DFT results

Task: estimate the rev-vdW-DF2 with spin-orbit coupling result for a bilayer of boron phosphide on WSSe (Se-W-S from the bottom) in AbA Cb stacking (sites labeled bottom to top, uppercase for anions and lowercase for cations, strained to the same lattice parameter) (remark: not checked against measurements).
Answer: calculated band gap 0.9 eV

Task: estimate the rev-vdW-DF2 result for Si3H8 adsorbate on Ni/Si-terminated NiSi(111) with a preadsorbed dmap density of 1.9 nm⁻² (1.54 nm² cell, dmap: 1-dimethylamino-2-propoxide) (remark: an adsorbed state may be short-lived; it may split as it lands; the layer has a lower arrangement that the search missed).
Answer: net Bader charge on the adsorbate -0.05 e, work function change on adsorption 0.87 eV and highest harmonic wavenumber of the adsorbate 2181 cm-1

Q: What does scalar-relativistic r2SCAN give for the isolated neutral Os–Hg diatomic system (lowest state found, positive when the dipole vector (− to +) points toward Hg)?
A: The dipole moment (1.6 Å apart) is -0.20 D, the dipole moment (1.8 Å apart) is -0.65 D, the dipole moment (2 Å apart) is 0.19 D, the dipole moment (2.2 Å apart) is 0.34 D, the dipole moment (2.4 Å apart) is 0.51 D and the dipole moment (2.6 Å apart) is 0.67 D.

Q: What does HSE06 give for a Fe-for-Si substitution in β-trisilicon tetranitride in P63/m, #176 (most favourable atomic arrangement for each defect charge) (remark: the supercell may bias an open shell's anisotropy; not checked against measurements)?
A: The change in formation energy at a hydrostatic volume change of -1.5% (charge -1, Fermi level at the valence band top) is 188 meV, the change in formation energy at a hydrostatic volume change of +1.5% (charge -1, Fermi level at the valence band top) is -186 meV, the change in formation energy at -2% biaxial strain in the (001) plane (charge -1, Fermi level at the valence band top) is 313 meV, the change in formation energy at +2% biaxial strain in the (001) plane (charge -1, Fermi level at the valence band top) is -352 meV, the change in formation energy at -1% strain under uniaxial stress along [100] in the most favourable orientation (charge -1, Fermi level at the valence band top) is 15 meV and the change in formation energy at +1% strain under uniaxial stress along [100] in the most favourable orientation (charge -1, Fermi level at the valence band top) is -74 meV.

Q: What does r2SCAN+rVV10 give for fluorinated wz-ZnO(10-10) (11.9 F/nm²) with adsorbed NO (adsorbed without dissociation, 0.75/nm²) (remark: the gap nearly closes, so it's sensitive to the cell and method; the surface is metastable, as it has a lower form)?
A: The shortest bond from adsorbate N to surface Zn is 2.40 Å and the largest change in N-O bond length on adsorption is -0.005 Å.

Q: What does r²SCAN give for Ga,V co-doped antipolar orthorhombic Pbca ZrO2 with 9.38% Ga and 9.38% V on the cation sites (0 GPa, Zr26Ga3V3O64 quasirandom supercell, single configuration) (remark: not checked against measurements; the polar phase is strongly distorted)?
A: The energy relative to the polar Pca21 phase is 56.4 meV per formula unit.

Task: estimate the LAK on r2SCAN geometries result for an O atom (bonded to 3 In at 2.02 to 2.12 Å) in In2O3 with an amorphous structure (melt-quench model no. 7, without defects) (remark: such values missed their lab check; a learned potential made the glass).
Answer: quadrupole coupling C_Q of ¹⁷O 4.85 MHz

Q: What does ωB97M-V//r2SCAN+rVV10 give for the reaction PH3(g) → PH2* + H* (dissociative adsorption) at two neighbouring top atoms (bare C and bare C) on otherwise H-terminated diamond (111) surface (slab model with a 0.88 nm² lateral cell) (remark: r2SCAN+rVV10 missed its lab check on barriers; a spin crossing wasn't calculated; its electronic state is in doubt)?
A: The activation barrier (from the adsorbed state) is 0.14 eV, the reverse barrier is 3.66 eV and the overall barrier (largest rise from any state to a later one) is 0.14 eV.